Simulation summary

We ran harmonic transition-state theory on optB88-vdW//rev-vdW-DF2 on the reaction Ru(chd)(CO)3* + O* → Ru(cyclo[CH2CHCHCHCHCH])(CO)3* + OH* on Ru(10-15) (chd: 1,3-cyclohexadiene) (remark: the same calculation in rev-vdW-DF2 missed its lab check on barriers; the barrier may be far too high, as the path may not begin at the reactant's lowest pose) and found that its 200 °C forward rate constant per site at unit coverages, log10(k/s⁻¹) is -0.1, its 300 °C forward rate constant per site at unit coverages, log10(k/s⁻¹) is 2.3, its 400 °C forward rate constant per site at unit coverages, log10(k/s⁻¹) is 4.0 and its log₁₀(k_−1/s⁻¹), reverse step, per site with θ = 1 for each reacting adsorbate, T = 300 °C is -7.3. When the reaction Mo(PhEt)2* + O* → Mo(PhEt)* + cyclo[C(CH2CH3)(O)CHCHCHCHCH]* on Mo(110) precovered with 4.6 O per nm² (1.75 nm² cell, PhEt: ethylbenzene) is calculated with harmonic transition-state theory on r2SCAN+rVV10//rev-vdW-DF2 (remark: the same calculation in rev-vdW-DF2 missed its lab check on clean surfaces' barriers; only an estimate, as no saddle converged; may be too fast, as any rise to the separated fragments isn't counted), the 200 °C forward rate constant per site at unit coverages, log10(k/s⁻¹) is -0.5, the 300 °C forward rate constant per site at unit coverages, log10(k/s⁻¹) is 1.8 and the 400 °C forward rate constant per site at unit coverages, log10(k/s⁻¹) is 3.4. We ran harmonic transition-state theory on optB88-vdW//rev-vdW-DF2 on the reaction CH2OH* → CH2* + OH* on Rh(111) (remark: the same calculation in rev-vdW-DF2 missed its lab check on barriers) and found that its log10(k_f/s⁻¹) at 200 °C is 4.1, its log10(k_f/s⁻¹) at 300 °C is 5.7, its log10(k_f/s⁻¹) at 400 °C is 6.8 and its log₁₀(k_−1/s⁻¹), reverse step, per site with θ = 1 for each reacting adsorbate, T = 300 °C is 2.9.